r2SCAN+rVV10 gives the 6-cation-layer α-Al2O3(11-20) slab (corundum, R-3c) in vacuum (4.8 × 4.8 × 13.0 Å cell setting, each surface with 1 × (2 N in place of 3 O) per 36 Å² cell) (remark: the same calculation in HSE06 missed its lab check; the k-mesh can miss a band edge) an ionisation energy (from the bulk band edge, mean of both faces) of 7.64 eV.

harmonic transition-state theory on optB88-vdW//rev-vdW-DF2 predicts that the reaction Rh(cod)(Cp)* → Rh(cod)* + (Cp)* on Rh(211) precovered with 11.2 H per nm² (1.78 nm² cell, cod: 1,5-cyclooctadiene) (remark: the same calculation in rev-vdW-DF2 missed its lab check on clean surfaces' barriers; the barrier may be too high, as the path starts above the reactants' lowest state; may be too fast, as any rise to the separated fragments isn't counted) has a log10 of the reaction probability per collision from the gas (300 °C, if the layer doesn't block it) of 0.0.

r²SCAN predicts that C on O's site next to Si on Hf's site in HfZrO4 (Pc) (polar orthorhombic phase, Hf and Zr in alternate (001) planes, charge +2, at a 4-fold site of O, C1 symmetry, local vibrational mode: the 3rd highest of 3, shared by the defect's Si and C) (remark: its lab check passed, but had no case like this; may lie within the host's longitudinal optical band) has a harmonic wavenumber of 816 cm-1, a harmonic wavenumber (¹³C in place of ¹²C at the defect's C) of 801 cm-1, a harmonic wavenumber (³⁰Si in place of ²⁸Si at the defect's Si) of 813 cm-1 and a harmonic wavenumber (¹⁸O in place of ¹⁶O at an O 1.44 Å from the defect's C) of 803 cm-1.

GGA-PBEsol gives the band of the Al-O stretch of O bonded to Al, Ga and In (mixed with the Ga-O stretch of O bonded to Al, Ga and In; the higher in wavenumber of 2 such; one mode per cell) at the reacting site after the step O-H* + O-AlMe2* → (O)2AlMe* + CH4 (earlier: AlMe3 monomer binds at O-H and loses Me as CH4) on amorphous InGaZnO4 with 6.9 OH per nm² (1.2 nm² cell) (remark: not checked against measurements; one small patch, and a learned potential made the glass; another conformer than in r2SCAN+rVV10; the product may have lower forms) an infrared intensity (per cell, field normal to the surface) of 44 km/mol.

rev-vdW-DF2 predicts that SiH2Cl on NiSi(111) with mixed Ni/Si termination and an iPr-amd precoverage of 1.3 per nm² (1.54 nm² cell, iPr-amd: N,N'-diisopropylacetamidinate) (remark: this method missed its lab check on clean surfaces; the clean surface's cell may differ in width) has a change in adsorption energy from the clean surface (positive if weaker) of 0.08 eV.

r2SCAN+rVV10 gives the reaction O-Y(MeCp)2* + O3 → O-Y(MeCp)(MeCpO3)* (oxidant's insertion; following O-H* + Y(MeCp)3 → O-Y(MeCp)2* + MeCpH; the grafted Y is bonded to one O and one OH of the surface) on hydroxylated α-cristobalite SiO2(101) with 4.9 single silanols per nm² (1.63 nm² supercell) a length of the new C-O bond in the product (shorter of two) of 1.45 Å and a length of the new C-O bond in the product (longer of two) of 1.47 Å.

HSE06 + a hydrogenic model with r2SCAN's band mass predicts that Sc_Zn in MgZn7Se8 (F-43m) (ordered-alloy cell, site 4b, Se coordination number 4, mean interatomic distance to these Se atoms 2.47 Å) (remark: less sure for a partly filled d or f shell; the host's gap may be too narrow; this method missed its lab check) has a transition level above valence band (+1/0) of 2.47 eV and a transition level below conduction band (+1/0) of 0.02 eV.

DD-PBE0 on HSE06 geometries predicts that Ge on Zr's site next to N on O's site in monoclinic ZrO2 (P21/c) (charge 0, spin 1/2, on the O site with 3 Zr at a mean 2.09 Å, about C1 symmetry, nucleus: Zr with 6 O at 2.03 to 2.27 Å and 1 N at 2.28 Å, 2.28 Å from the atom with the most spin) (remark: this charge is never the stable one; the isotropic part lacks core polarization) has an axial ⁹¹Zr hyperfine coupling b (A∥ = a + 2b) of 0.85 MHz.

binary-encounter-Bethe (BEB) theory on G0W0 levels//ωB97X-D3(BJ) predicts that gaseous MeCH=NH (name: ethanimine) (remark: this method missed its lab check) has a peak total electron-impact ionization cross section of 7.65 Å².

r²SCAN predicts that the (Al_Si–F_C) defect complex in 4H-carborundum (4H polytype, charge 0, on the C site with 4 Si at 1.89 Å and the Si site with 4 C at 1.89 to 1.90 Å, atom: Al with 1 F at 1.85 Å and 3 C at 1.93 to 1.95 Å, part of the defect) has a Bader charge of Al (ground state) of 2.32 e.

DD-PBE0 on r2SCAN geometries predicts that Mo_i in amorphous Al3O3N (q = +2, midgap Fermi level, mean over the most stable site in each supercell) (remark: not checked against measurements; a learned potential made the glass) has a solution energy (against a free Mo atom) of -2.71 eV.

r²SCAN predicts that vacancy-assisted K migration in Ir (iridium) (Fm-3m) (on the Ir sublattice, in a pair with one Ir vacancy) (remark: not checked against measurements) has a migration barrier (in all three dimensions) of 2.53 eV, a top of the highest hop in which the guest moves (above the lowest guest-vacancy pair) of 0.14 eV and a solute-vacancy binding energy (positive if they attract) of 0.79 eV.

DD-r2SCAN gives the (O_C–V_C) defect complex in cubic diamond (carbon) (most stable geometry for each charge state) (remark: the spin is unsure) a lowest principal value of the elastic dipole (positive if it expands the crystal) (charge -1, Fermi level at the valence band top) of -5.8 eV, a middle principal value of the elastic dipole (positive if it expands the crystal) (charge -1, Fermi level at the valence band top) of 5.6 eV and a highest principal value of the elastic dipole (positive if it expands the crystal) (charge -1, Fermi level at the valence band top) of 20.0 eV.

HISS predicts that the sulfur-vacancy–nitrogen complex near the interface of amorphous-HfO2-capped monolayer WS2 (distance to interface 1 = 1.5 Å, in 1L-WS2) (remark: one site in one model; one charge is only metastable; the same calculation in HSE06 missed its lab check) has a transition level above valence band of monolayer WS2 (+1/0) of -0.04 eV.

LAK ΔSCF on r2SCAN geometries gives an O atom (neighbours Ga at 1.86 Å (which has 4 O), Ga at 1.89 Å (4 O), Zn at 1.99 Å (4 O); 2.47 Å from the defect) at an O vacancy (charge +2; the missing O was bonded to 2 Ga and 1 Zn; nearest metals Zn at 2.1 Å, Ga at 2.4 Å, Ga at 2.6 Å, Ga at 2.9 Å and Ga at 3.2 Å) in amorphous Ga-Zn oxide (Ga:Zn = 5:1) (remark: not checked against measurements; a learned potential made the glass; without the cell's charged background, about 0.2 eV higher per unit of positive charge) a core-level O 1s binding-energy shift (relative to its element's mean in the defect-free film) of 0.47 eV.

HSE06-D3(BJ)//r2SCAN+rVV10 gives the ligand transfer F* + SiBr(CH3)3 → Br* + SiF(CH3)3, which hands Br to a top Ga atom (originally bonded to 3 F and 2 O) on fluorinated β-phase Ga2O3(010) with 11.6 F per square nanometre (1.37 nm² supercell) (remark: r2SCAN+rVV10 missed its lab check on barriers; a more strongly bound state lies off this path; the ligand ends on another atom; the surface is metastable, as it has a lower form) an overall barrier (largest rise from any state to a later one, desorption included) of 0.52 eV.

rev-vdW-DF2 gives an ordered monolayer of the sulfonic acid C8H18O3S (R-SO3H → RSO3* + H*, R = octyl, H* on a surface anion) on bare GaN(10-10) surface (coverage 4.06 molecules nm⁻², 2 per surface cell) (remark: this kind of calculation missed its lab check; such changes were mostly too negative) a change in work function on coating (the step in the vacuum level, with no band bending) of -0.47 eV.

r2SCAN with semicore states gives a Zn atom (bonded to 4 O at 1.87 to 2.14 Å) in Ga-Zn-O in the amorphous phase (Ga:Zn at. ratio 2:1) (no defects, quench #4) (remark: such values missed their lab check; a learned potential made the glass) a quadrupole coupling C_Q of ⁶⁷Zn of 30.4 MHz.

ωB97X-D3(BJ) gives the gas-phase oxidative-addition pathway from Ru(CO)4 + GeH4 to RuH(GeH3)(CO)4 a Hirshfeld charge on the Ru in the first reactant of 0.13 e, a Ge-H distance (reacting bond in the second reactant) of 1.53 Å, a Ge-H Mayer bond order (reacting bond in the second reactant) of 0.96 and a Hirshfeld charge on the Ge in the second reactant of 0.24 e.

PBE0-D3(BJ)//ωB97X-D3(BJ) gives the gas-phase dissociative electron attachment e⁻ + PdMe2(PMe3) → PdMe(PMe3)⁻ + CH3 (remark: not checked against measurements) a thermochemical threshold energy at 0 K of 0.65 eV.

rev-vdW-DF2 gives SiCH3* → CH3* + Si* on the Co/Si-terminated CoSi2(110) surface (remark: not checked against measurements) a reaction energy (each species adsorbed separately) of 0.65 eV.

r2SCAN+rVV10 predicts that initially clean Ag(100) after adsorption of 0.8 F atoms per nm² (1.33 nm² supercell) has a mean Bader charge (added F bonded to 4 Ag) of -0.74 e and a mean F-Ag bond length (added F bonded to 4 Ag) of 2.416 Å.

harmonic transition-state theory on r2SCAN+rVV10//rev-vdW-DF2 gives the reaction Ti(N(CH3)2)3(Cp)* → Ti(CH3NCH2)(N(CH3)2)2(Cp)* + H* on N/Ti-terminated TiN(100) (remark: the same calculation in rev-vdW-DF2 missed its lab check on barriers; the barrier may be too low, as DFT didn't follow the whole path) a log10 of the forward rate constant in s⁻¹ (200 °C) of 4.1, a log10 of the forward rate constant in s⁻¹ (300 °C) of 5.5, a log10 of the forward rate constant in s⁻¹ (400 °C) of 6.5, a log10 of the backward rate constant in s⁻¹ (300 °C, per site at unit coverages) of 2.9 and a log10 of the reaction probability per collision from the gas (300 °C) of -1.7.

DD-PBE0 + transition-state theory with r2SCAN prefactors predicts that H at an interstitial site in amorphous In-Zn oxide (In:Zn = 5:1 at. ratio) (avg. over sites) (remark: a learned potential made the glass; not checked against measurements; in r2SCAN it would probably ionise first at most sites; a larger cell would probably lower r2SCAN's barrier at some sites) has a log10 of the lowest-barrier hop's rate per second (charge -1, H moves among the metals, at 100 °C) of 1.5.

r2SCAN with semicore states predicts that an In atom (bonded to 6 O at 2.12 to 2.30 Å) (the lower in coupling of 2 such) in amorphous In-Ga-Zn oxide (In:Ga:Zn = 2:1:3) (defect-free, quenched sample 3) (remark: such values missed their lab check, which had only other elements; a learned potential made the glass) has a quadrupole coupling C_Q of ¹¹⁵In of 182 MHz.

r2SCAN+rVV10 gives the reaction Se-Se + H2S → Se-SH + H-Se of one molecule with one Se-Se bond in glassy GeSe2 (at one 2.36 Å bond picked as typical, with the attacked Se bonded to 1 Ge and 1 Se, and the leaving Se to 1 Se and 1 Ge at an angle of 101° to the bond, at the transition state) (remark: a learned potential made the glass; other bonds change too; the highest of 2 saddles; a higher saddle may lie on the way) a Bader charge of the attacked Se of -0.19 e, a Bader charge of the leaving Se of 0.12 e, a Bader charge of the molecule's S of -0.27 e and a Bader charge of the transferred H of 0.01 e.

ωB97X-D3(BJ) gives the transition state of the gas-phase abstraction Ta(CH3O)5 + F → Ta(CH3O)4(HCHO) + HF (doublet path) a C-H distance (breaking bond) of 1.32 Å, a C-H Mayer bond order (breaking bond) of 0.58, a F-H distance (forming bond) of 1.28 Å and a F-H Mayer bond order (forming bond) of 0.32.

r2SCAN molecular dynamics predicts that a lattice B atom given an initial recoil energy in BN (boron nitride) (F-43m) ([1 1 0.17] knock-on in a 184-atom cell at 0 K, 4-fold coordinated by N, launched 28° from the vector to a bonded neighbour, initial line of flight passing 0.3 Å from the B atom 2.5 Å ahead) (remark: not checked against measurements) has an energy stored in the relaxed damage (after a recoil of 51.4 eV) of 14.17 eV.

optB88-vdW//rev-vdW-DF2 gives Al(N(CH3)2)F2 adsorbed on Al-terminated NiAl(100) (remark: the same calculation in rev-vdW-DF2 missed its lab check) an adsorption energy (negative if bound) of -3.18 eV and a formation energy (against Al(s), CH4(g), NH3(g), HF(g) and H2(g)) of -4.51 eV.

ωB97M-V/C-PCM//B3LYP-D4 predicts that the oxidation of the Ge–Si bond in Ge(SiH3)3-SiH3 (a cluster model of SiGe) by aqueous H2O2 in the presence of HF (extra explicit H2O: 3, etchant: 1 M and preassociated, oxidation: multistep) (remark: this method missed its lab check; ωB97M-V's barriers for Ge and SiGe are far above those from measured etch rates) has a Gibbs energy barrier at 25 °C (largest rise from the reactants or any minimum reached first) of 131.6 kJ/mol and a log10 of the Eyring rate per bond in s⁻¹ (25 °C, 1 mol/L of preassociated etchant) of -10.3.

rev-vdW-DF2 predicts that an ordered monolayer of the phosphonic acid C8H19O3P (R-PO(OH)2 → RPO3H* + ½ H2, R = octyl) on bare RuAl(110) surface (coverage 3.99 molecules nm⁻², 1 per surface cell) (remark: not checked against measurements; r2SCAN+rVV10's magnetism here may be an artefact) has a reaction energy per molecule (from the uncoated surface and the gas, negative if favourable) of -2.51 eV, a reaction energy per area (from the uncoated surface and the gas, negative if favourable) of -10.0 eV/nm² and a work function of the uncoated surface of 4.95 eV.

PBEsol on rescaled r2SCAN geometries gives an added fluorine atom in amorphous Ta50C25N25 (in one cell, at the highest saddle of the easiest endless path, with nearby atoms Ta 2.10, Ta 2.19, Ta 2.24, C 2.36, Ta 2.40, Ta 2.57 Å away, without zero-point energy) (remark: not checked against measurements; for H in metallic glasses such barriers are mostly above the measured ones; a learned potential made the glass) an activation energy of permeation (per atom, from F2 gas) of -1.23 eV.